First-principles data

alpha-quartz SiO2 (space group P3221), N on O's site next to interstitial F, charge +1, spin 1/2, about C1 symmetry, nucleus: O with 2 Si at 1.58 to 1.64 Å, 2.63 Å from the atom with the most spin; HSE06; principal ¹⁷O hyperfine value (smallest in size): -0.91 MHz; principal ¹⁷O hyperfine value (middle in size): -1.05 MHz; principal ¹⁷O hyperfine value (largest in size): -12.6 MHz; core-polarization part of the isotropic ¹⁷O hyperfine coupling: 2.92 MHz
monoclinic hafnium(IV) oxide, C-F pair (C_O–F_O), charge +2, spin 1/2, on the O site with 3 Hf at a mean 2.08 Å and the O site with 3 Hf at a mean 2.08 Å, about C1 symmetry, nucleus: O with 4 Hf at 2.09 to 2.23 Å, 2.68 Å from the atom with the most spin; HSE06; principal ¹⁷O hyperfine value (smallest in size): -3.57 MHz; principal ¹⁷O hyperfine value (middle in size): -3.69 MHz; principal ¹⁷O hyperfine value (largest in size): -9.92 MHz; core-polarization part of the isotropic ¹⁷O hyperfine coupling: 1.39 MHz